Simulation summary

According to RPBE at r²SCAN's lattice, the (V_N–H_i) defect complex in 2H-aluminum nitride (charge -1, C1 but nearly Cs symmetry, local vibrational mode: the 2nd highest of 3) has an ω_harm of 1289 cm^-1.